Simulation summary

ωB97M-V//ωB97X-D3(BJ) gives the gas-phase dissociation IrCp(CO)(OH2)⁺ → IrCp(OH2)⁺ + CO (remark: not checked against measurements; far from the other functionals) an energy change on dissociation at 0 K of 2.21 eV.